formula, space group, method, result
ordered CsSr₀.₅Ca₀.₅Br₃, Fm-3m, r²SCAN+rVV10, computed least direct gap 5.01 eV
KMo2O2(PO4)(P2O7), C2/c, r²SCAN+U, shear modulus 23.2 GPa; Young's modulus 57.6 GPa; Poisson ratio 0.24; density 3.25 g/cm³; hydrostatic bulk modulus 31.8 GPa; universal anisotropy index 2.0